* tetragonal Mg$_2$Cd$_3$Se$_5$ (space group I$\bar{4}$m2, no. 119): PBEsol-1/2 direct–fundamental bandgap difference ΔE$_g$ (PBEsol-1/2) 0.00 eV